Simulation summary

When V_Ba⁰ in trigonal Ta3Ba2NaO9 (space group #164) (30-atom simulation cell) is calculated with HSE06, the density of states within about 0.4 eV of the Fermi level is 0.156 states/eV per atom.

We ran r²SCAN+SOC on orthorhombic GeSi8C (space group #44) and found that its density of states within about 0.4 eV of the Fermi level is 0.043 states/eV per atom.

When Hf_Sc in cubic Cr4TaSc (space group #216) (1 of 4 replaced) is calculated with r²SCAN, the density of states within about 0.4 eV of the Fermi level is 0.564 states/eV per atom.

We ran HSE06 on Lu_Ti in C54-TiSi2 (1 of 12 replaced) and found that its density of states within about 0.4 eV of the Fermi level is 0.300 states/eV per atom.

We ran PBEsol on a rubidium substitutional on potassium in K2AuBr4 (space group P4/mmm, no. 123) (1 in every 8 substituted) and found that its density of states within about 0.4 eV of the Fermi level is 0.295 states/eV per atom.

When Ag_Al⁰ in orthorhombic AlAg5Au2 (space group #55) (32-atom simulation cell) is calculated with HSE06, the density of states within about 0.4 eV of the Fermi level is 0.226 states/eV per atom.

When Al_Ga in tetragonal GaInMg14 (space group #123) (1 of 4 replaced) is calculated with optB88-vdW (remark: doubtful), the density of states within about 0.4 eV of the Fermi level is 0.362 states/eV per atom.

We ran PBEsol on monoclinic TaZr7C4N4 (space group #6) and found that its density of states within about 0.4 eV of the Fermi level is 0.319 states/eV per atom.

We ran HSE06 on trigonal PdZr3Hf3Sb2 (space group #157) and found that its density of states within about 0.4 eV of the Fermi level is 0.470 states/eV per atom.

When ZrTiTeSe2S (space group P2/m) is calculated with OFR2, the density of states within about 0.4 eV of the Fermi level is 0.291 states/eV per atom.

We ran r²SCAN on V_C⁰ in hexagonal PbZr2C (space group #194) (32-atom simulation cell) and found that its density of states within about 0.4 eV of the Fermi level is 0.480 states/eV per atom.

When monoclinic Sn4CuAu2 (space group #12) is calculated with HSE06, the density of states within about 0.4 eV of the Fermi level is 0.325 states/eV per atom.

When V_Ca⁰ in tetragonal In8AgCa2 (space group #123) (33-atom simulation cell) is calculated with r²SCAN, the density of states within about 0.4 eV of the Fermi level is 0.407 states/eV per atom.

We ran r²SCAN+rVV10+SOC on Sn substituting for As in La2PdZnAs2O2 (space group P-4m2) (1 in 8) and found that its density of states within about 0.4 eV of the Fermi level is 0.314 states/eV per atom.

We ran LDA on W_Mo (next to 3 C and 3 N) in trigonal Mo2Ta2CN3 (space group #156) (x_W = 25%) and found that its density of states within about 0.4 eV of the Fermi level is 0.317 states/eV per atom.

We ran optB86b-vdW on L12 Ni3Sn (space group Pm-3m) and found that its density of states within about 0.4 eV of the Fermi level is 0.849 states/eV per atom.

When triclinic Ti2Zr2Se5Te3 (space group #1) is calculated with HSE12s, the density of states within about 0.4 eV of the Fermi level is 0.182 states/eV per atom.

When orthorhombic Ti5Zr3N8 (space group #22) is calculated with PBEsol, the density of states within about 0.4 eV of the Fermi level is 0.413 states/eV per atom.

When Sc substituting for Ca in CaTi2O4 (space group Cmcm) (1 in 6) is calculated with HSE06, the density of states within about 0.4 eV of the Fermi level is 0.118 states/eV per atom.

When a neutral Mn vacancy in AgMnO2 (space group C2/m) (36-atom cell) is calculated with PBEsol (remark: not the ground state; doubtful: the moment doesn't fit the electron count, so bands are partly filled on this k-mesh), the density of states within about 0.4 eV of the Fermi level is 0.310 states/eV per atom, the spin polarisation near the Fermi level is -15.80 %, the net spin moment of the cell is 27.28 μB and the largest spin moment on one atom is 3.270 μB.

When a neutral Nb vacancy (site 3 of 3) in Nb5WC2N4 (space group Imm2) (24-atom cell) is calculated with HSE06, the density of states within about 0.4 eV of the Fermi level is 0.262 states/eV per atom.

We ran HISS on monoclinic Zn2NiScY2 (space group #10) and found that its density of states within about 0.4 eV of the Fermi level is 0.505 states/eV per atom and its energy of mixing from Sc3NiZn2 and Y3NiZn2 in the Cmmm structure is 26.89 meV/atom.

When Si_Sn in L12 SnPt3 (space group #221) (x_Si = 25%) is calculated with PBEsol, the density of states within about 0.4 eV of the Fermi level is 0.302 states/eV per atom.

We ran r²SCAN+SOC on Mg substituting for Bi in La2BiO2 (space group I4/mmm) (11.1% Mg) (remark: doubtful: the k-mesh, or the interpolation on it, may be too coarse) and found that its density of states within about 0.4 eV of the Fermi level is 0.197 states/eV per atom.